{"compound": "gas-phase ion-pair formation e⁻ + Zn(allyl)Me → Zn(allyl)⁺ + CH3⁻ + e⁻", "method": "PBE0-D3(BJ)//ωB97X-D3(BJ)", "remark": "not checked against measurements", "thermochemical threshold energy at 0 K [eV]": 9.94}
{"compound": "electron-induced heterolytic cleavage N₂H → NH⁻ + N⁺ in the gas phase", "system": "parent molecule: diazenyl radical", "method": "r2SCAN-D4//ωB97X-D3(BJ)", "remark": "not checked against measurements; the neutral has a lower form", "thermochemical threshold energy at 0 K [eV]": 20.40}
{"compound": "gas-phase dissociative ionization e⁻ + SnMeBr2 → SnMeBr⁺ + Br + 2 e⁻", "method": "B2GP-PLYP-D3(BJ)//ωB97X-D3(BJ)", "remark": "not checked against measurements", "thermochemical threshold energy at 0 K [eV]": 10.38}
{"compound": "the gas-phase ion-pair formation e⁻ + SiBr(OMe) → SiBr⁺ + OCH3⁻ + e⁻", "method": "CCSD(T)//ωB97X-D3(BJ)", "remark": "not checked against measurements", "thermochemical threshold energy at 0 K [eV]": 10.51}
{"compound": "gas-phase ion-pair formation e⁻ + GaMe2Br → GaMe2⁺ + Br⁻ + e⁻", "method": "ωB97M-V//ωB97X-D3(BJ)", "remark": "not checked against measurements", "thermochemical threshold energy at 0 K [eV]": 6.71}
{"compound": "the gas-phase ion-pair formation e⁻ + LaO → La⁺ + O⁻ + e⁻", "method": "ωB97M-V//ωB97X-D3(BJ)", "remark": "not checked against measurements; unsure, as CCSD(T) disagrees; an atom's spin-orbit lowering may be too small", "thermochemical threshold energy at 0 K [eV]": 11.75}
{"compound": "gas-phase dissociative electron attachment e⁻ + ZnCl(Me-amd) → Zn(Me-amd)⁻ (rearranged) + Cl", "system": "Me-amd: N,N'-dimethylacetamidinato", "method": "B2GP-PLYP-D3(BJ)//ωB97X-D3(BJ)", "remark": "not checked against measurements", "thermochemical threshold energy at 0 K [eV]": 3.29}
{"compound": "the gas-phase dissociative electron attachment e⁻ + RhFCl2 → RhFCl + Cl⁻", "method": "B2GP-PLYP-D3(BJ)//ωB97X-D3(BJ)", "remark": "not checked against measurements", "thermochemical threshold energy at 0 K [eV]": -1.50}